{"compound": "Zr3CN2", "space_group": "P-3m1, trigonal", "method": "r²SCAN", "phonon energy at which the cumulative resistivity at 77 K reaches 50% of its total [meV]": 21}